Simulation summary

| Crystal | Symmetry | System | Functional | Surface formation energy [J/m^2] |
|---|---|---|---|---|
| FeB | Pnma | (001) surface, 4.0 Å film | DFT (PBEsol) | 3.23 |